First-principles data

With revPBE, we obtain for a sheet of Tl4H3F (remark: doubtful: the cell and its end members may not have kept one structure) a mixing enthalpy ΔH_mix with respect to TlF and TlH in the same 2D structure of 6.258 meV per atom.
With HSE03, we obtain for a free-standing 2D crystal of Tl₂HF (remark: doubtful: it includes the strain energy of another functional's geometry) a mixing enthalpy ΔH_mix with respect to TlF and TlH in the same 2D structure of 8.397 meV per atom.